DFT-PBEsol predicts that Sn4MgSe5 (space group R-3m, #166) (+0.5% biaxial strain in the (0001) plane) has a density of states within about 0.2 eV of the Fermi level of 0.030 states/eV per atom, an energy relative to the unstrained cell of 0.268 meV/atom and a mean in-plane stress, positive in tension of 0.381 GPa.
HSEsol predicts that BeK2O2 (space group I4/mmm, #139) (remark: doubtful) has a hole mass (harmonic mean over directions) of 2.380 m_e.
B3LYP predicts that α-mercury sulfide has a computed smallest direct gap of 2.540 eV. Experimentally, it has a band gap of 2.0 eV (red form).
DFT-PBEsol gives MgZnSi2As4 (space group Pc) a formation energy of -0.22 eV per atom.
DFT-r2SCAN predicts that CoLa2Si (space group R3m, #160) has a volume of 28.0 Å³ per atom.
LDA (VWN) predicts that Ta3HfCN3 (space group Pm-3m, #221) has a density of states within about 0.2 eV of the Fermi level of 0.390 states/eV per atom.
DFT-PBEsol predicts that Hf3Si5C8 (space group P3m1, #156) (on the lattice of Ti3Si5C8) has a computed smallest direct gap of 0.484 eV.
DFT-HSE06 predicts that ordered Ba0.5Sr0.5O2 (space group Cmmm, #65) has a computed band gap of 4.23 eV.
r2SCAN+D3(BJ) gives rock-salt ZrN (space group Fm-3m) (+1.5% biaxial strain in the (111) plane) a resistivity times mean free path, ρλ (in the basal plane) of 6.763 10⁻¹⁶ Ω m², a resistivity times mean free path, ρλ (along c) of 6.822 10⁻¹⁶ Ω m², an energy relative to the unstrained cell of 7.260 meV/atom and a mean in-plane stress, positive in tension of 6.507 GPa.
DFT-HSE06 gives InGa5Al2As8 (space group R3m) a computed smallest direct gap of 1.018 eV.
DFT-PBEsol gives Ca2PBr (space group R-3m, #166) (on the lattice of Ca2PI) a computed smallest direct gap of 1.786 eV.
r2SCAN+SOC gives WRu3Al2 (space group P4/mmm) (+2% biaxial strain in the (100) plane) a volume of 14.1 Å³ per atom.